Simulation summary

We ran r²SCAN on Ca₂Ag₇ [Cmcm] and found that its magnetic moment per atom is 0.00 Bohr magnetons per atom.

We ran HSE on Y₃Cu₄InW₈O₃₂ [C2] (ISPIN = 1) and found that its formation energy from the elements is -2.17 eV atom⁻¹.

When BiSc₃S₆ [P2₁/m] is calculated with r²SCAN, the bulk modulus B is 74 GPa.

When InGa₂N₃ [Cmc2₁] is calculated with r²SCAN+rVV10, the bulk modulus B is 180 GPa.

When the (033̄2) surface of scandium tellurate (Sc₂TeO₆) [P321] is calculated with G0W0 from r²SCAN, with the vacuum from r²SCAN (remark: about 0.3 eV more on a face of like energy), the EA (G0W0) is 3.03 eV and the G0W0 ionization potential of the most stable surface is 8.77 eV.

When Cu2V2O7 [Fdd2] is calculated with r²SCAN, the formation energy from the elements is -1.88 eV atom⁻¹.

When Ta₂V₃C₄(201) surface [C2/m] is calculated with r²SCAN, the E_vac − EF is 3.76 eV.

We ran r²SCAN on Nb2Ge [Pnma] and found that its modulus of rigidity is 101 GPa and its Young's modulus is 256 GPa.

When Li₂Zn₅Si₅O₁₆ [P1] is calculated with r²SCAN+U, the magnetic moment per atom is 0.00 Bohr magnetons per atom.

We ran HSE on MnAl₁₅W₈O₄₈ [C2] and found that its formation energy from the elements is -2.58 eV atom⁻¹.

When Mg₁₅HgTe₈S₈(221̄) surface [C2] is calculated with r²SCAN, the surface energy is 0.47 J m-2.

When Pb₂Pa₂O₇ [Cmmm] is calculated with DD-RSH-CAM with spin-orbit coupling, the theoretical DD-RSH-CAM minimum direct gap minus fundamental gap is 0.76 eV.